At the DFT-HSE06 level, HgMgTe2 in P3m1, No. 156 shows an energy at which optical absorption first reaches 10 per micrometre of 2.023 eV, a power reflection coefficient at 589 nm of 27.26 %, a refractive index at 589 nm of 3.087, a k at 589 nm of 0.523, a refractive index at 193 nm of 1.818 and a k at 193 nm of 2.434.
According to DFT-r2SCAN, TaNbPd6 in P-6m2, No. 187 ((11-20) plane strained biaxially by +2%) has a volume of 15.7 Å³/atom.
According to PET-OMat-S (machine-learned potential), KYNiCl6 in P312, No. 149 has a volume of 29.3 Å³/atom.
According to BLYP, La2Fe2Al2C in C2/m (remark: doubtful: it includes the strain energy of another functional's geometry) has an enthalpy of formation of -0.36 eV per atom.
At the DFT-PBEsol level, Co2Au2In3Sn in Pmm2, No. 25 shows a calculated density of 11.11 g/cm^3, an average nearest-neighbour interatomic distance of 2.611 Å, an a of 3.516 Å, a lattice parameter b of 4.027 Å, a lattice constant c of 10.29 Å and a mean distance between the cobalt site and the 9 closest atoms of 2.639 Å.
According to BLYP, ZnSc2O in R-3m, No. 166 has a calculated band gap of 0.00 eV.
At the DFT-PBEsol level, Fe2YO in Imma, No. 74 (-1.5% strain along [010], no Poisson relaxation) shows an electronic DOS in a window of about ±0.2 eV centered on the Fermi energy of 0.519 states/eV per atom, an electron spin polarization in an energy window around E_F of -43.84 %, a largest local magnetic moment (spin contribution) of 0.936 Bohr magnetons and a uniaxial stress (tension positive) of -7.419 GPa.
According to DFT-r2SCAN, bronze-phase TiO2 (+0.5% axial strain in the [100] direction) has a longest O–neighbour distance in the first coordination sphere of 2.126 Å and an average transverse strain of -0.156 %.
According to DFT-HSE06, ScHfPb in P4/nmm has an electronic DOS in a window of about ±0.2 eV centered on the Fermi energy of 0.330 states/eV per atom.
According to DFT-PBEsol, K2SnCl4I2 in I4/mmm (on the lattice of Rb2SnCl4I2) has a power reflection coefficient at 589 nm of 13.35 %, a refractive index at 589 nm of 2.130, a k at 589 nm of 0.187, a refractive index at 193 nm of 1.945 and a k at 193 nm of 1.031.
At the MACE-MPA-0 (machine-learned potential) level, Mn5CoPd3Pt in P4mm, No. 99 (remark: without LO-TO splitting) shows a highest phonon wavenumber at q = 0 (without LO–TO splitting) of 253 cm-1.
At the HISS level, C12H8AgN5O3 in C2, No. 5 shows a calculated smallest valence-to-conduction band gap at the same k-point of 3.819 eV and a hole effective mass (harmonic mean over directions) of 4.543 m_0.
At the DFT-HSE06 level, TiGaBr6 in R-3 (remark: doubtful: it includes the strain energy of another functional's geometry) shows an enthalpy of formation of -1.03 eV per atom.
According to HSE06+D3(BJ), SnAu2F8 in P-1, No. 2 has a calculated band gap of 2.99 eV.
At the DFT-r2SCAN level, Cu2InGa4 in C2/m (-3% biaxial strain in the (100) plane) shows a longest Ga–neighbour distance in the first coordination sphere of 3.121 Å and a strain along the (100) plane normal of 3.018 %.
At the PET-OMAD-S+D3(BJ) (machine-learned potential) level, ZrTeS4 in P2/m, No. 10 shows a bulk modulus B of 43 GPa.
At the r2SCAN+rVV10 level, Re2Pt2Se5Te3 in P3m1, No. 156 (remark: doubtful) shows an enthalpy of formation of -0.14 eV per atom.
At the rev-vdW-DF2 level, Co2RhAl in P4/mmm shows a magnetization M of 0.82 Bohr magnetons per atom.
According to DFT-r2SCAN, Zr4HfSiN2 in P-6m2, No. 187 (with the lattice vectors of Ti4HfSiN2) has an electronic DOS in a window of about ±0.2 eV centered on the Fermi energy of 0.442 states/eV per atom, a Hill shear modulus of 107.2 GPa, a Young's modulus E in the Hill approximation of 287.9 GPa, a stiffness matrix element C11 of 431.6 GPa, a stiffness matrix element C12 of 253.9 GPa and a stiffness matrix element C13 of 225.3 GPa.
At the MACE-MPA-0 (machine-learned potential) level, W6IrRh in Pm-3, No. 200 shows an enthalpy of formation of 0.00 eV per atom.
According to DFT-HSE06, ScIrFeB2 in I-4m2, No. 119 has a transverse wave speed c_T in a polycrystalline solid of 3.836 km/s and a θ_D from elastic constants of 561.2 K.
According to DFT-r2SCAN, V5Pt in C2/m, No. 12 has a θ_D from elastic constants of 416.7 K.
At the DFT-PBEsol level, Pb2Hf7O16 in R-3, No. 148 shows an enthalpy of formation of -3.27 eV per atom.
At the DFT (LDA) level, CsCl-type PdAl ((001) plane strained biaxially by +0.8%) (remark: doubtful: the k-mesh, or the interpolation on it, may be too coarse) shows a volume of 13.8 Å³/atom.
According to revM11, RbIF6 in R-3m, No. 166 has a calculated band gap of 10.49 eV.
According to DFT-PBEsol, ZnSnBi2 in Pmmn, No. 59 (+1% axial strain in the [001] direction) has a calculated band gap of 0.00 eV.
At the SevenNet-l3i5 (machine-learned potential) level, MgGa2SnN4 in Pmm2, No. 25 (remark: without LO-TO splitting) shows a highest phonon wavenumber at q = 0 (without LO–TO splitting) of 680 cm-1.
According to DFT-r2SCAN, Ti2FePt9 in P4/mmm, No. 123 (remark: not the ground state) has an enthalpy of formation of -0.73 eV per atom.
At the DFT-PBEsol level, CaSnTeO6 in P312 (+3% uniaxial strain along [1-100], other dimensions held) shows a calculated smallest valence-to-conduction band gap at the same k-point of 2.680 eV.
At the DFT-r2SCAN level, TaPt6Ga in P4/mmm shows a bulk modulus B of 253 GPa.
At the PET-MAD-S 1.6 (machine-learned potential) level, Mg2Ni3Si Laves phase (-3% axial strain in the [0001] direction) shows an E_strained − E_unstrained of 9.316 meV/atom and a uniaxial stress (tension positive) of -7.736 GPa.
According to DFT-HSE06, Ga2Sb2Te5Se in P1, No. 1 (remark: doubtful) has a hole effective mass (harmonic mean over directions) of 0.471 m_0.